Computed values

Task: estimate the PBEsol+D3 result for tetragonal magnesium fluoride (+1% uniaxial deformation along [001]).
Answer: hole mass (harmonic mean over directions) 2.946 m_e, energy relative to the unstrained cell 0.573 meV/atom and uniaxial stress, positive in tension 1.655 GPa

Q: What does PBE+D3(BJ) give for Na₂LiF₃ [No. 71] (remark: doubtful)?
A: The hole mass (harmonic mean over directions) is 2.702 m_e.

Q: What does PBEsol+D3(BJ) give for K3P [Fm-3m] (remark: doubtful)?
A: The hole mass (harmonic mean over directions) is 1.096 m_e.

In the lab, SiC (α, P63mc) shows a hole mass of 1 m_e (weighted average).
Q: What does DFT (PBE) give for SiC [P3m1]?
A: The hole mass (harmonic mean over directions) is 0.572 m_e.